Simulation summary

ordered Cs0.5Na0.5Sr3Nb8O16 (#6) by r2SCAN meta-GGA → mean surface energy of the equilibrium shape 0.64 J/m², share of the equilibrium shape on its main form of face 71 %, flatness of the equilibrium shape 4.68, elongation of the equilibrium shape 1.03, sphericity of the equilibrium shape 0.62, formation energy of a 5 nm particle -2.693 eV per atom
Rb3Pd9Ge4Si2 (Imma) by r2SCAN meta-GGA → mean surface energy of the equilibrium shape 0.83 J/m², share of the equilibrium shape on its main form of face 27 %, flatness of the equilibrium shape 1.12, elongation of the equilibrium shape 1.06, sphericity of the equilibrium shape 0.95, formation energy of a 5 nm particle -0.337 eV per atom
Y4N2SF2 (#166) by r2SCAN meta-GGA → mean surface energy of the equilibrium shape 0.53 J/m², share of the equilibrium shape on its main form of face 60 %, flatness of the equilibrium shape 3.39, elongation of the equilibrium shape 1, sphericity of the equilibrium shape 0.67, formation energy of a 5 nm particle -2.563 eV per atom
K5As4 (#4) by r²SCAN+rVV10 → mean surface energy of the equilibrium shape 0.24 J/m², share of the equilibrium shape on its main form of face 45 %, flatness of the equilibrium shape 1.69, elongation of the equilibrium shape 1.47, sphericity of the equilibrium shape 0.82, formation energy of a 5 nm particle -0.434 eV per atom
Ga3CoO6 (#11) by r2SCAN meta-GGA → mean surface energy of the equilibrium shape 0.91 J/m², share of the equilibrium shape on its main form of face 52 %, flatness of the equilibrium shape 1.84, elongation of the equilibrium shape 1.04, sphericity of the equilibrium shape 0.77, formation energy of a 5 nm particle -1.777 eV per atom
Zr3La2K2O10 (#14) by r2SCAN meta-GGA → mean surface energy of the equilibrium shape 0.56 J/m², share of the equilibrium shape on its main form of face 65 %, flatness of the equilibrium shape 3.57, sphericity of the equilibrium shape 0.68, formation energy of a 5 nm particle -3.323 eV per atom
K2TeO4 (#60) by r2SCAN meta-GGA → mean surface energy of the equilibrium shape 0.44 J/m², share of the equilibrium shape on its main form of face 36 %, flatness of the equilibrium shape 1.12, elongation of the equilibrium shape 1, sphericity of the equilibrium shape 0.93, formation energy of a 5 nm particle -1.502 eV per atom
Ta7Ba2O9S (#129) by r2SCAN meta-GGA → mean surface energy of the equilibrium shape 0.60 J/m², share of the equilibrium shape on its main form of face 72 %, flatness of the equilibrium shape 4.91, elongation of the equilibrium shape 1, sphericity of the equilibrium shape 0.60, formation energy of a 5 nm particle -2.348 eV per atom
Pb2RuO6 (P42/mnm) by r2SCAN meta-GGA → mean surface energy of the equilibrium shape 0.55 J/m², flatness of the equilibrium shape 1
OsTl2O5 (#176) by r2SCAN meta-GGA → mean surface energy of the equilibrium shape 0.20 J/m², flatness of the equilibrium shape 1.8, elongation of the equilibrium shape 1, sphericity of the equilibrium shape 0.91, formation energy of a 5 nm particle -0.991 eV per atom
ordered Hf0.5Zr0.5O2 (#65) by r2SCAN meta-GGA → mean surface energy of the equilibrium shape 1.39 J/m², share of the equilibrium shape on its main form of face 35 %, flatness of the equilibrium shape 1.01, elongation of the equilibrium shape 1.27, sphericity of the equilibrium shape 0.92, formation energy of a 5 nm particle -3.576 eV per atom
K2ScTe2 (P-3m1) by r²SCAN+rVV10 → mean surface energy of the equilibrium shape 0.28 J/m², flatness of the equilibrium shape 1.39, elongation of the equilibrium shape 1, formation energy of a 5 nm particle -1.075 eV per atom
WZ InP by r²SCAN+rVV10 → mean surface energy of the equilibrium shape 0.83 J/m², flatness of the equilibrium shape 1; vs experiment: InP (F-43m): surface energy 0.86 J/m² (single crystal, (110) face, indentation bend fracture)
Cs6Br7 (#10) by r²SCAN+rVV10 → mean surface energy of the equilibrium shape 0.23 J/m², share of the equilibrium shape on its main form of face 20 %, flatness of the equilibrium shape 1.07, elongation of the equilibrium shape 1.05, sphericity of the equilibrium shape 0.92, formation energy of a 5 nm particle -1.823 eV per atom
Sc3B3NH (R-3m) by r2SCAN meta-GGA → mean surface energy of the equilibrium shape 1.16 J/m², share of the equilibrium shape on its main form of face 63 %, flatness of the equilibrium shape 3.77, elongation of the equilibrium shape 1, sphericity of the equilibrium shape 0.69, formation energy of a 5 nm particle -1.049 eV per atom
WSi2 (#70) by r2SCAN meta-GGA → mean surface energy of the equilibrium shape 2.32 J/m², share of the equilibrium shape on its main form of face 26 %, flatness of the equilibrium shape 1.01, elongation of the equilibrium shape 1.06, sphericity of the equilibrium shape 0.96, formation energy of a 5 nm particle -0.044 eV per atom